Computed values

Q: What does MACE-MPA-0 (machine-learned potential) give for BaSn3O4 (P-62c)?
A: The bulk modulus is 40 GPa.

Task: estimate the rVV10 result for AuAlSe₂ (Pccm).
Answer: bulk modulus 25 GPa

Task: estimate the DFT-PBEsol result for HfRhCuSn (F4̄3m).
Answer: bulk modulus 170 GPa

Task: estimate the MACE-MPA-0 (machine-learned potential) result for LaAuGaAl2 (Imm2).
Answer: bulk modulus 82 GPa

Task: estimate the PET-OMat-S (machine-learned potential) result for AgSn₂As₃ (Cc).
Answer: bulk modulus 47 GPa

Task: estimate the PET-MAD-S 1.6 (machine-learned potential) result for RbKSb₂F₈ (C2).
Answer: bulk modulus 21 GPa

Task: estimate the MACE-MPA-0 (machine-learned potential) result for Zn₅CdS₄Te₂ (Cm).
Answer: bulk modulus 53 GPa

Task: estimate the DFT-r2SCAN result for RuSe₂ (ruthenium diselenide) (Pa3̄).
Answer: bulk modulus 150 GPa

Q: What does PET-OMAD-S (machine-learned potential) give for Mg₄Zn₄S₅Se₃ (R3m)?
A: The bulk modulus is 59 GPa.

Task: estimate the rVV10 result for AlSiTe (R-3m).
Answer: bulk modulus 35 GPa

Q: What does HISS give for Ge₂Pb₅C (Pmm2) (remark: doubtful: it relaxed to a cell whose proportions differ from the given one's by over 8%)?
A: The bulk modulus is 38 GPa.

Task: estimate the PET-OMAD-S (machine-learned potential) result for Cd₂MgSTe₂ (Cm).
Answer: bulk modulus 43 GPa